At the G0W0 from r2SCAN, before the exciton level, H₈Si₉C₄O₁₅F₆ (space group P1) shows a calculated fundamental gap from G0W0 without electron–hole interaction of 7.82 eV.
According to G0W0 from r2SCAN, before the exciton, Mg2Au3SbO6 (space group C2/m) has a calculated fundamental gap from G0W0 without electron–hole interaction of 1.77 eV.